Calculated properties

According to r2SCAN+U, WMn2O6 (space group P312) has a volumetric mass density of 6.52 g/cm^3 and a signed distance to the hull of all other phases (positive above) of 49 meV atom⁻¹.

According to DFT (PBEsol), RhLuGe (space group Pnma) has a volumetric mass density of 11.14 g/cm^3 and a total density of states (TDOS) at E_F of 0.37 per eV per atom.

According to r2SCAN+rVV10, LiTl4Cl5 (space group P4/m) has a volumetric mass density of 6.28 g/cm^3, a signed distance to the hull of all other phases (positive above) of 40 meV atom⁻¹ and an atomisation energy per atom of 3.12 eV/atom.

According to DFT (r2SCAN), Ni3MgLi4O8 (space group R-3m) has a volumetric mass density of 4.45 g/cm^3, a signed distance to the hull of all other phases (positive above) of 19 meV atom⁻¹, an atomisation energy per atom of 4.55 eV/atom and a total density of states (TDOS) at E_F of 0.20 per eV per atom.

At the DFT (r2SCAN) level, AlCdGeN3 (space group Cc) shows a volumetric mass density of 5.80 g/cm^3, a signed distance to the hull of all other phases (positive above) of -4 meV atom⁻¹ and an atomisation energy per atom of 4.44 eV/atom.

According to DFT (r2SCAN), FeSiO4H (space group Pm) has a volumetric mass density of 4.38 g/cm^3, a signed distance to the hull of all other phases (positive above) of 179 meV atom⁻¹ and an atomisation energy per atom of 5.23 eV/atom.

At the DFT (r2SCAN) level, Zn6Co11Lu2 (space group R-3m) shows a volumetric mass density of 9.09 g/cm^3, a signed distance to the hull of all other phases (positive above) of 57 meV atom⁻¹, an atomisation energy per atom of 3.76 eV/atom and a total density of states (TDOS) at E_F of 0.66 per eV per atom.

According to DFT (r2SCAN), cobaltous sulfide (space group F-43m) (non-spin-polarized) has a volumetric mass density of 5.06 g/cm^3, an atomisation energy per atom of 4.12 eV/atom and a total density of states (TDOS) at E_F of 1.125 per eV per atom. Measurements on CoS (P63/mmc) find a density of 5.95 g/cm³ and a cohesive energy of 4.1 eV per atom.

At the r2SCAN+rVV10 level, Sc5VC4F4 (space group P3m1) shows a volumetric mass density of 3.98 g/cm^3, an atomisation energy per atom of 6.41 eV/atom and a total density of states (TDOS) at E_F of 0.122 per eV per atom.

According to DFT (r2SCAN), OsAsTe (space group P21/c) has a volumetric mass density of 10.83 g/cm^3 and an atomisation energy per atom of 4.55 eV/atom. Experiment gives it a density of 10.99 g/cm³ (arsenopyrite type, 298 K, X-ray density).

According to DFT (r2SCAN), BeMn6B2H (space group Fmmm) has a volumetric mass density of 6.80 g/cm^3, a signed distance to the hull of all other phases (positive above) of 82 meV atom⁻¹, an atomisation energy per atom of 3.94 eV/atom and a total density of states (TDOS) at E_F of 0.23 per eV per atom.

According to DFT (PBE), In2Au (space group R-3m) has a volumetric mass density of 9.01 g/cm^3, a signed distance to the hull of all other phases (positive above) of 108 meV atom⁻¹, an atomisation energy per atom of 2.69 eV/atom and a total density of states (TDOS) at E_F of 0.31 per eV per atom. In experiments on In2Au (Fm-3m), the density is 10.3 g/cm³.

At the DFT (r2SCAN) level, K2LiLaBi2 (space group P-4m2) shows a volumetric mass density of 4.59 g/cm^3, a signed distance to the hull of all other phases (positive above) of 33 meV atom⁻¹ and an atomisation energy per atom of 2.74 eV/atom.

According to r2SCAN+D4, SbCl3O2 (space group C2/c) has a volumetric mass density of 2.83 g/cm^3 and a signed distance to the hull of all other phases (positive above) of 346 meV atom⁻¹.

At the DFT (r2SCAN) level, Pt2YAs (space group Pnma) shows a volumetric mass density of 12.30 g/cm^3, a signed distance to the hull of all other phases (positive above) of 74 meV atom⁻¹, an atomisation energy per atom of 5.65 eV/atom and a total density of states (TDOS) at E_F of 0.14 per eV per atom.

According to DFT (r2SCAN), Be2CaN2 (space group P-3m1) has a volumetric mass density of 3.14 g/cm^3, a signed distance to the hull of all other phases (positive above) of 93 meV atom⁻¹ and an atomisation energy per atom of 5.03 eV/atom.

According to DFT (r2SCAN), rock-salt calcium monotelluride (space group Fm-3m) has a volumetric mass density of 4.29 g/cm^3, a signed distance to the hull of all other phases (positive above) of -1006 meV atom⁻¹ and an atomisation energy per atom of 4.10 eV/atom. When CaTe (Fm-3m) is measured, the density is 4.33 g/cm³ (B1) and the cohesive energy is 662 kJ/mol (heats of formation).

At the DFT (PBE) level, PtMg2 (space group I4/mcm) shows a volumetric mass density of 7.03 g/cm^3, an atomisation energy per atom of 3.54 eV/atom and a total density of states (TDOS) at E_F of 0.27 per eV per atom.

According to DFT (r2SCAN), Mn2F5 (space group C2/c) has a volumetric mass density of 3.69 g/cm^3, a signed distance to the hull of all other phases (positive above) of -8 meV atom⁻¹ and an atomisation energy per atom of 4.42 eV/atom. Measurements on Mn2F5 (phase not stated) find a density of 3.86 g/cm³ (powder, directly measured, not X-ray).

According to DFT (PBE), TaLi3S4 (space group P-43m) has a volumetric mass density of 2.41 g/cm^3, a signed distance to the hull of all other phases (positive above) of -26 meV atom⁻¹ and an atomisation energy per atom of 4.35 eV/atom.

According to r2SCAN+rVV10, LiAlSiS4 (space group Pc) has a volumetric mass density of 2.17 g/cm^3, a signed distance to the hull of all other phases (positive above) of 15 meV atom⁻¹ and an atomisation energy per atom of 4.36 eV/atom.

At the DFT (r2SCAN) level, copper(II) metasilicate (space group Pmma) shows a volumetric mass density of 3.98 g/cm^3, a signed distance to the hull of all other phases (positive above) of 51 meV atom⁻¹ and an atomisation energy per atom of 5.48 eV/atom.

According to DFT (r2SCAN), RuGa2 (space group Fddd) has a volumetric mass density of 9.51 g/cm^3, a signed distance to the hull of all other phases (positive above) of -66 meV atom⁻¹ and an atomisation energy per atom of 4.43 eV/atom.

According to r2SCAN+rVV10, sulfur(IV) oxide (space group Aea2) has a volumetric mass density of 2.09 g/cm^3, a signed distance to the hull of all other phases (positive above) of -32 meV atom⁻¹ and an atomisation energy per atom of 3.99 eV/atom. Measurements on SO2 (phase not stated) find a density of 1.928 g/cm³ (82 K).